Compound  Symmetry  Case  Theory  Remark  Result
monoclinic Ba2CPNBr2  No. 8  -  PET-MAD-S 1.6 (machine-learned potential)  doubtful: it relaxed to a cell whose proportions differ from the given one's by over 8%  G_VRH 5.87 GPa; isotropic Young's modulus in the Voigt–Reuss–Hill (VRH) scheme 16.37 GPa; highest phonon frequency at q = 0 for the cell used in the calculation 1892 cm^-1; excess enthalpy over a mechanical mixture of C2/m Ba2CN2Br2 and C2/m Ba2CP2Br2 3.302 meV per atom; Poisson's ratio νH in the Hill approximation 0.394; speed of sound (longitudinal, polycrystalline) 2.985 km/s
orthorhombic NaCuF3  No. 62  (001) surface plane, t_film = 10.7 Å  DFT (r2SCAN)  doubtful: the cells may differ in a second way, such as a distortion that only some of them made, so their differences needn't come from the stated change  E_surf 0.4 J/m²
NaInGe2O6  C2/c  S substituting for O (2-fold site), 1 in 24  DFT (PBEsol)  -  energy of substitution 2.8 eV
rhombohedral Mg3Zr2  No. 166  (10-11) surface plane, t_film = 11.0 Å  DFT (r2SCAN)  -  E_vac − EF 3.7 eV